DFT results

At the r2SCAN+rVV10//rev-vdW-DF2 level, CCHCH(O)CHCC* + O* → CCHCH(O)CCC* + OH* on Ru(10-11) (remark: the same calculation in rev-vdW-DF2 missed its lab check; the barrier may be too low, as DFT didn't follow the whole path) shows an activation barrier from the separately adsorbed reactants of 1.86 eV. At the rev-vdW-DF2 level, the reaction Al(CH3)3* + MoOF4* → Al(CH3)3F* + MoOF3* on Mo(110) (remark: this method missed its lab check; the barrier may be too low, as DFT didn't follow the whole path) shows an activation barrier from the separately adsorbed reactants of 0.28 eV.